First-principles data

Y5RuIr4 (P4/mmm), (110) surface plane, 9.6 Å film / PBEsol / work function φ: 3.71 eV
Sc5Ir4Pd (P4/mmm), (110) surface plane, 6.7 Å film / HSE06 / work function φ: 4.17 eV
TiW3N4 (Imm2), (100) surface plane, 4.3 Å film / PBEsol / work function φ: 4.20 eV
CrMn2Si (Fm-3m), (110) surface, 5.9 Å film / PBEsol (remark: doubtful) / work function φ: 4.92 eV